First-principles data

At the PBE0+D4 level, a Va_O (q = 0) center (3-fold site) in Sr3As2O8 (R-3m) (52 atoms per supercell) shows a computed maximum gap around the Fermi energy of 5.596 eV and a computed gap between the highest occupied and lowest unoccupied levels of 5.596 eV.